Computed values

- cubic Zr4Cu7Ga4 (P-43m, #215): r²SCAN theoretical band gap 0.00 eV